First-principles data

SrLi2SiTe4 (#121) (ε_biax = +2.4% in the (001) plane) was studied in HSE06 (remark: without LO-TO splitting), where its highest-frequency Γ mode without LO–TO splitting equals 359 cm⁻¹.
Ag2CdSiSeTe3 (Cm) was studied in r²SCAN (remark: without LO-TO splitting), where its highest-frequency Γ mode without LO–TO splitting equals 373 cm⁻¹.